First-principles data

crystal & symmetry & system & theory & remark & result \\
\hline
W$_2$Cr & - & thin film exposing the (101) face, film thickness ~12 Å, {310}-oriented with respect to the parent cubic axes, Si in place of the outermost W & HISS & - & theoretical band gap E$_g$ 0.00 eV \\
ZrNbNi$_2$Ge$_4$ & P4mm & neutral point defect V$_{\mathrm{Ge}}$ (site 1 of 3), 32-atom host supercell & DFT-LDA & - & DOS near E$_F$ (about ±0.4 eV) 0.674 states/eV per atom; net μ$_{spin}$ per cell 0.004 Bohr magnetons; max. atomic spin moment m$_s$ 0.000 Bohr magnetons \\
AcZnPO(1 0 0) slab & P4/nmm & 10.2-Å-thick slab & r2SCAN+D3(BJ) & - & valence band maximum below the vacuum level 3.88 eV \\
ScGaAl(0 0 1) slab & Pnma & 7.9-Å-thick slab & BEEF-vdW & - & DOS near E$_F$ (about ±0.2 eV) 0.633 states/eV per atom \\
Cu$_2$In & Cmcm & neutral point defect O$_{\mathrm{i}}$, in the copper-rich limit, using a cell of 36 atoms & MACE-MPA-0 (machine-learned potential) & - & defect formation enthalpy ΔH$_f$ -1.26 eV \\
GdVO$_4$ (gadolinium vanadate) & I4$_1$/amd & point defect Ca$_{\mathrm{Gd}}$, 1 out of 6 & GGA-PBEsol & - & unit cell dimension a 7.186 Å; unit-cell edge length c 6.307 Å; avg. dopant–NN distance (8 neighbors) 2.427 Å; relative change in volume per atom 0.200 % \\
In5GaP5As & Pmm2 & neutral P vacancy (site 3 of 5), 24-atom cell & GGA-PBEsol & - & theoretical occupied-unoccupied gap 0.000 eV \\
IrIn2BiO8 & Cmmm & (010) surface, 6.9 Å film & r2SCAN+rVV10 & not the ground state; doubtful: it includes the strain energy of another functional's geometry & specific surface energy 0.75 J m-2 \\